Simulation summary

Crystal; System; Functional; Remark; ¹⁷O quadrupolar coupling constant C_Q [MHz]
amorphous In-Zn oxide (In:Zn = 1:5); "O atom (bonded to 4 Zn; 3.65 Å from the defect) at an O vacancy (charge +2; the missing O was bonded to 4 Zn; nearest metals Zn at 1.7 Å, Zn at 2.4 Å, Zn at 2.7 Å, Zn at 2.9 Å and In at 3.1 Å)"; LAK on r²SCAN geometries; "such values missed their lab check; a learned potential made the glass; includes a lasting rearrangement of the glass; the sign means little, as η is near 1"; 1.56
amorphous In-Zn oxide (In:Zn = 5:1); O atom (bonded to 2 In and 1 Zn at 1.93 to 2.11 Å), defect-free, quenched sample 3; LAK on r²SCAN geometries; "such values missed their lab check; a learned potential made the glass"; 3.26